rev-vdW-DF2 predicts that SiH4 on clean TaC(100) (non-dissociative adsorption, θ = 0.78 nm⁻²) has a shortest H-Ta bond length between adsorbate and surface of 1.97 Å.

r2SCAN+rVV10 predicts that HF adsorbed on θ-TaN(0001) terminated by a complete layer of NH at the sites of the next N (non-dissociative adsorption, θ = 1.12 nm⁻²) (remark: an idealized termination) has a shortest H-Ta bond length between adsorbate and surface of 2.68 Å, a min. d(H···N), H-bond with the adsorbed molecule's F-H as the donor of 2.23 Å and a maximum change in F–H bond length upon adsorption of 0.025 Å.